Within hybrid DFT (HSE06), NaNiP3O9 (R3) is found to have a calculated energy gap of 6.22 eV.
Ru2SrSb2 (I4/mmm) was studied in hybrid DFT (HSE06), where its calculated energy gap equals 0.00 eV.
Within hybrid DFT (HSE06), Gd2GeB2O8 (Pbcn) is found to have a calculated energy gap of 6.67 eV.
YPmRb2Se4 (P2/m) was studied in hybrid DFT (HSE06) (remark: 4f levels left out), where its calculated energy gap equals 2.69 eV.
Within hybrid DFT (HSE06), Sb2Po2Se (R-3m) is found to have a calculated energy gap of 0.00 eV.
SrIrF5 (C2/c) was studied in hybrid DFT (HSE06), where its calculated energy gap equals 2.93 eV.
Within hybrid DFT (HSE06), Th2C2Se (C2/c) is found to have a calculated energy gap of 0.00 eV.
BiTlCs2O4 (I-4) was studied in hybrid DFT (HSE06), where its calculated energy gap equals 1.71 eV.
Within hybrid DFT (HSE06), C18H16CoN14O2 (P-1) is found to have a calculated energy gap of 3.85 eV.
Cr4VTa (F-43m) was studied in DFT (r2SCAN), where its calculated energy gap equals 0.00 eV.
Within hybrid DFT (HSE06), Mo2SmTlO8 (Pbcn) (remark: 4f levels left out) is found to have a calculated energy gap of 4.32 eV.
lead monosulfide (Pnma) was studied in GW (G0W0@r2SCAN), where its calculated energy gap equals 1.80 eV. When PbS (cubic, Fm-3m) is measured, the band gap is 0.41 eV (298 K).